Crystal & Symmetry & Functional & Remark & Largest atomic magnetic moment [μ_B] & Magnetic polarization J [T] & FM stabilisation energy against the most favourable competing order [meV per magnetic atom] \\
\hline
ZnMnFeO4 & C2/c & r2SCAN+U & the magnetic order is undecided & 3.98 & 0.15 & -34 \\
CsMn$_{2}$AsPo & Cmcm & r2SCAN+rVV10 & - & 4.07 & 0.00 & -364.9 \\